First-principles data

| compound | space group | functional | result |
|---|---|---|---|
| Bi3TeS2 | P-3m1 | r2SCAN+rVV10 | electronic density of states at the Fermi level N(E_F) 0.041 per eV per atom |
| CoCl2·2H2O | C2/m | r2SCAN+U+rVV10 | splitting between the top valence band and the next same-spin band 0.12 eV |
| Sc5O5N | C2/m | r2SCAN | reflectance trough wavelength 440 nm; R at the reflectance dip 3 % |
| Ca5In2 | R-3m | r2SCAN | distance between the nearest calcium and indium atoms 3.23 Å; first-neighbor distance r(Ca–Ca) 3.52 Å |
| Pt5Zn2Si | Pbam | r2SCAN | resistivity × MFP, worst axis 36.3 ×10⁻¹⁶ Ω m² |
| Ba3MnRu2O9 | P-3m1 | r2SCAN+U | splitting between the top valence band and the next same-spin band 0.03 eV |
| Y3RhO | Cmcm | r2SCAN | plasma energy ħω_p 2.32 eV; Fermi velocity v_F (rms) 2.61 ×10⁵ m/s; product of resistivity and mean free path 26.6 ×10⁻¹⁶ Ω m²; ħω_p,min 1.53 eV; maximum Drude plasma frequency 2.68 eV; product of bulk resistivity and mean free path (ρ_0λ) along the optimal axis 19.5 ×10⁻¹⁶ Ω m² |
| Ca3Cu4Si2 | C2/m | r2SCAN | CIELAB lightness L* 80; CIELAB red-green coordinate a* -2; CIE 1976 b* coordinate 5; chroma C* 5 |